transition-state theory on HSE06-D3(BJ)//r2SCAN+rVV10 gives the reaction OH* + aniline → NHPh* + H2O on GaN(0001) surface terminated by OH on three quarters of the top Ga and by H2O on the remaining quarter (1.05 nm² cell, gas at 10 Pa) (remark: r2SCAN+rVV10 missed its lab check on sticking probabilities; other bonds change too; the polar slab has an unscreened field; the slab has a lower form) an Arrhenius activation energy of the reaction from the adsorbed state at 250 °C of 1.00 eV, a lg(k/s⁻¹) for the reaction starting from the adsorbed state, 250 °C of 0.4, a log10 of the rate constant of the reverse reaction in s⁻¹ at 250 °C of 5.4 and a log10 γ (γ = reaction probability per collision) at 250 °C of -10.7.

r2SCAN+rVV10//rev-vdW-DF2 predicts that CHC-covered Rh(211) (1.07 nm² cell) (remark: the surface itself rearranges; the slab's lower magnetic state isn't used) has an integral formation energy per adsorbate at 8.4 nm⁻², CH4(g)/H2(g) references of 2.67 eV, an integral formation energy per adsorbate at 9.4 nm⁻², CH4(g)/H2(g) references of 2.81 eV and an integral formation energy per adsorbate at 11.2 nm⁻², CH4(g)/H2(g) references of 3.21 eV.

PBEsol gives the asymmetric 51.7° grain boundary (6 -8 5)/(2 0 -1) (Σ25) in fluorite CoSi2 (remark: not checked against measurements; may depend on the cell's size) an excess energy of the grain boundary per unit area of 1.21 J/m².

ωB97X-D3(BJ) predicts that gaseous AlCl2(OtBu)⁺ (doublet, cation of: (tert-butoxo)dichloroaluminium) has a net Hirshfeld charge on the Al atom of 0.65 e, a Hirshfeld charge on each Cl atom of -0.10 e, a Hirshfeld (stockholder) charge of the t-butoxy moiety of 0.56 e, a Hirshfeld ρs(Al) of 0.02, a Hirshfeld spin population ρ_spin of each Cl of 0.01 and a Hirshfeld ρ_spin(OtBu) of 0.96.

PBE0-D3(BJ)/SMD//B3LYP-D4 gives the cleavage of the Mo–O bond by HCl in water for the MoO2(OH)-OMoO2OH cluster model of MoO3 (3 further explicit waters, etchant at 1 mol/L, its parts already together, a path on which the metal first binds the new group) (remark: this method missed its lab check; includes the metal's uptake of water; the metal may hold too few waters; forms with a further bridge, which can be much lower, were left out) a G(reactant complex) − G(separated reactants) at 25 °C of -10.1 kJ mol⁻¹, a ΔG of TS1 for Mo-Cl bond formation at 25 °C with respect to the separate reactants of 13.6 kJ mol⁻¹, a G(first intermediate) − G(separated reactants) at 25 °C (intermediate with the bond intact and a new non-water group on the metal) of -9.5 kJ mol⁻¹, a TS2 free energy referenced to the free reactants (H-transfer step, T = 25 °C) of 24.5 kJ mol⁻¹, a Gibbs free energy change at 25 °C from the separated reactants to the second intermediate, with the bond intact and a new non-water ligand on the metal center of 27.5 kJ mol⁻¹ and a G_rel of the 3rd TS (Mo-O bond-breaking step, T = 25 °C, zero at isolated reactants) of 72.9 kJ mol⁻¹.

r2SCAN on r2SCAN+rVV10 geometries gives a C atom (in C4H10AlO4; bonded to 2 H, O and Al) of the adsorbed product of the step O-AlMe(OiPr)* + O3 → O-Al(OiPr)(CH2-OOOH)* (earlier: AlMe2(OiPr) monomer binds at O-H and loses Me as CH4) on OH-terminated α-cristobalite SiO2(101) bearing 4.9 single Si–OH groups per square nanometer (coverage 0.61 per nm²) (remark: the product may have lower forms) a ground-state Bader charge of C of -0.23 e, a Bader charge on C in the core-hole state, including the charge of the hole of -0.83 e and a Bader electron gain ΔN of the adsorbate in response to core ionization (overestimates the transferred charge) of 0.11.

scalar-relativistic PBE0 predicts that a two-atom system of uncharged O and Rb in free space (lowest electronic state found, head-on collision, by centre-of-mass energy) (remark: not checked against measurements) has a turning-point distance for a collision energy of 1 eV of 1.567 Å, a turning-point distance for a collision energy of 3 eV of 1.465 Å, a turning-point distance for a collision energy of 10 eV of 1.273 Å, a turning-point distance for a collision energy of 30 eV of 1.069 Å, a turning-point distance for a collision energy of 100 eV of 0.846 Å and a turning-point distance for a collision energy of 300 eV of 0.639 Å.

r²SCAN predicts that an In atom (bonded to 4 O; 3.99 Å from the defect) at an O vacancy holding one H (charge +1; as H on metal; the missing O was bonded to 4 In; nearest metals In at 1.9 Å, In at 2.2 Å, In at 2.3 Å, In at 2.5 Å and In at 3.7 Å) in In2O3 (amorphous) (remark: not checked against measurements; a learned potential made the glass; without the cell's charged background, about 0.2 eV higher per unit of positive charge; with the core hole its sign may differ) has a ΔEB(In 1s, initial state) with respect to the pristine-film In average of -0.24 eV and a ΔEB(In 1s, initial state) with respect to the same site in the defect-free cell of 0.01 eV.

r2SCAN on r2SCAN+rVV10 geometries predicts that the reaction Ta-O + NH3 → Ta-NH2 + H-O of one molecule with one Ta-O bond in amorphous Ta2O5 (at one 2.04 Å bond picked for a low transition state, with the attacked Ta bonded to 6 O, and the leaving O to 2 Ta at an angle of 110° to the bond) (remark: barely checked against measurements; a learned potential made the glass; other bonds change too; probably about 0.2 eV too low, to judge by coupled cluster on molecules; the search is unsure in glasses with a metal; the attacked bond doesn't fully break) has an energy of the activated complex relative to the free gas and the bare glass of 0.48 eV.

r2SCAN with half a core hole predicts that an O atom (neighbours Ga at 1.88 Å (which has 3 O), In at 2.12 Å (6 O), In at 2.17 Å (6 O); 3.1 Å from the defect) at an O vacancy (charge 0; the missing O was bonded to 1 In and 2 Ga; nearest metals Ga at 1.5 Å, Ga at 1.6 Å, In at 2.3 Å, In at 3.5 Å and Ga at 3.6 Å) in amorphous In-Ga mixed oxide with a molar In-to-Ga ratio of 1:1 (1 eV broadening, energy scale calibrated to ZnO's measured peak) (remark: not checked against measurements; a learned potential made the glass; includes a lasting rearrangement of the glass) has a cross section at the 1st of 4 maxima in the O K-edge NEXAFS spectrum of 0.98 Mb, a peak absorption cross section at the oxygen K edge (2nd peak out of 4) of 0.94 Mb, an O K-edge XANES intensity at the top of peak 3 of 4 (as a cross section) of 0.87 Mb and an absolute height of the 4th of 4 oxygen K-edge XAS peaks of 0.39 Mb.

ωB97X-D3(BJ) predicts that gaseous SiCl2(OMe) (name: dichloro(methoxo)silicon) has a shortest central atom–ligand distance d(Si–Cl) of 2.043 Å, a largest Si–Cl separation between centre and ligand of 2.060 Å, an interatomic distance d(Si-O) of 1.626 Å, a bond angle ∠(Cl–Si–Cl) of 110 degrees, a minimum Cl-Si-O angle of 107 degrees and a largest angle subtended at Si by Cl and O of 110 degrees.

PBEsol gives Be-doped rock-salt MgO (4 Be replacing Mg in 16 formula units) (one quasi-random cell, (001) film clamped to the lattice of NbN, space group P1, pseudocubic axes a ≤ b) (remark: the same calculation in PBEsol on the r2SCAN+rVV10 structure missed its lab check; the rock-salt cell is far from its ideal form) an electronic dielectric constant along a of 3.20, an ε∞ along b of 3.21 and a clamped-ion dielectric constant in the c direction of 3.14.

PBEsol ΔSCF on r2SCAN+rVV10 geometries gives an F atom (in F4HMoO; bonded to Mo) of the adsorbed product of the step O-MoF5* + H2O → O-MoF4(OH)* + HF (earlier: MoF6 binds at O-H and loses F as HF) on hydroxyl-terminated α-Al2O3(0001) at a bridging OH coverage of 15.3 nm⁻² (coverage 0.73 per nm²) (remark: not checked against measurements; the product may have lower forms; less sure, as electrons probably drifted into a level that the hole pulls down) a F 1s binding energy minus that of F bonded to Mo in gaseous MoF6 of -4.36 eV.

RPBE//r2SCAN+rVV10 gives the reaction BH3(g) → BH2* + H* (dissociative adsorption) at two top atoms that surface each other across a trough (bare Si and bare Si) on otherwise H-saturated Si(110) (1.25 nm² cell) (remark: not checked against measurements) an E(product) − E(separated reactants) of -1.80 eV.

r2SCAN+rVV10//rev-vdW-DF2 gives *CH2CHCH → *CHCHCH + *H on t-WSi2(112) (tetragonal phase, Si-terminated) (remark: not checked against measurements) an energy of reaction with all species adsorbed separately of 0.18 eV.

RPBE//rev-vdW-DF2 gives MoO2Cl* → MoO2* + Cl* on the Mo/Si-terminated (110) surface of tetragonal MoSi2 (remark: the barrier may be too low, as DFT didn't follow the whole path; the saddle is mainly another motion than the bond's breaking) a reaction barrier measured from the adsorbed reactant of 0.87 eV.